{"formula": "CoCu2", "sg": "C2/m", "case": "(110) surface, 7.1 Å film", "xc": "PET-OMat-S (machine-learned potential)", "surface formation energy [J m⁻²]": 1.97}
{"formula": "TaCrN₂", "sg": "P6̄", "xc": "GGA-PBEsol", "crystallographic density Dx [g/cm^3]": 10.75, "mean NN distance [Å]": 1.982, "a-axis length [Å]": 4.993, "unit cell dimension c [Å]": 5.603, "mean bond length at the Cr site for 3-fold coordination [Å]": 1.992}
{"formula": "Mg₃H₂Cl₄", "sg": "I4/mmm", "case": "neutral missing Mg atom (4-fold site), vs. pure elements, 36 atoms/cell", "xc": "MACE-MPA-0 (machine-learned potential)", "defect formation energy [eV]": 2.15}
{"formula": "aluminum monoxycarbide (Al₂CO)", "sg": "P6̄m2", "case": "neutral missing Al atom (next to 3 C and 2 O), 32 atoms/cell", "xc": "LDA", "remark": "doubtful: the moment doesn't fit the electron count, so bands are partly filled on this k-mesh", "cell spin magnetic moment [μ_B]": 0.738, "maximum spin magnetic moment on a single atom [μ_B]": 0.065}